{"formula": "YNbSi", "sg": "P4/nmm", "xc": "PET-OMat-S (machine-learned potential)", "atomic volume [A^3/atom]": 20.9}
{"formula": "orthorhombic Br₄Cl₄Cs₃Fr", "sg": "Amm2", "xc": "r2SCAN meta-GGA", "atomic volume [A^3/atom]": 42.5}
{"formula": "orthorhombic Ag₂CuPt", "sg": "Cmmm", "xc": "HSE06 hybrid DFT", "calculated band gap [eV]": 0.00}
{"formula": "α-Sn", "sg": "Fd3̄m", "case": "+4.5% shear strain between [110] and [001]", "xc": "DFT (PBEsol)", "electronic density of states near the Fermi level (within about 0.2 eV) [states/eV per atom]": 0.081, "elastic strain energy [meV per atom]": 5.321, "shear stress τ [GPa]": 1.173}
{"formula": "Li3EuBi2S6", "sg": "C2/m", "xc": "r2SCAN meta-GGA", "remark": "without LO-TO splitting", "ω_max(Γ) [1/cm]": 273}
{"formula": "orthorhombic ordered Hg₀.₂Zn₀.₈Se₀.₈Te₀.₂", "sg": "Imm2", "xc": "AM05", "remark": "doubtful: it includes the strain energy of another functional's geometry", "ΔHf [eV per atom]": -0.50}
{"formula": "LaAuSe2", "sg": "Pnnm", "xc": "BEEF-vdW", "hole conductivity effective mass (directional harmonic mean) [mₑ]": 0.753}
{"formula": "LaPtAl3", "sg": "I4mm", "xc": "vdW-DF3-opt1", "atomic volume [A^3/atom]": 20.3}
{"formula": "hcp Ru", "case": "-2% uniaxial strain along [1-100]", "xc": "PET-MAD-S 1.6 (machine-learned potential)", "elastic strain energy [meV per atom]": 6.978, "applied uniaxial stress (σ > 0 for tension) [GPa]": -8.406}
{"formula": "orthorhombic Hf₂N₃Ru", "sg": "Immm", "xc": "HISS", "atomic volume [A^3/atom]": 11.0}
{"formula": "tetragonal Pt₄Ti₃", "sg": "I4/mmm", "case": "+1.6% uniaxial strain along [100]", "xc": "r2SCAN meta-GGA", "lowest ω_opt(Γ) (< 0 if imaginary) [1/cm]": 61.91}
{"formula": "monoclinic Nb₄Pd", "sg": "C2/m", "xc": "MACE-MPA-0 (machine-learned potential)", "ΔHf [eV per atom]": -0.10}
{"formula": "Ta2Sn", "sg": "I4/mmm", "xc": "r2SCAN meta-GGA", "lowest ω_opt(Γ) (< 0 if imaginary) [1/cm]": 154.1}
{"formula": "monoclinic Cl₄Pb", "sg": "C2/c", "xc": "r2SCAN+D3(BJ)", "unit cell dimension a [Å]": 12.06, "cell length b [Å]": 5.349, "cell length c [Å]": 10.50, "calculated density [g/cm3]": 3.815, "average nearest-neighbor distance ⟨dNN⟩ [Å]": 2.399, "interaxial angle β in the conventional cell [deg]": 116.2}
{"formula": "BaMg2As2", "sg": "I4/mmm", "xc": "r2SCAN meta-GGA", "bulk modulus K [GPa]": 45}
{"formula": "NaBeN", "sg": "P63/mmc", "xc": "AK13", "remark": "doubtful", "hole conductivity effective mass (directional harmonic mean) [mₑ]": 0.873}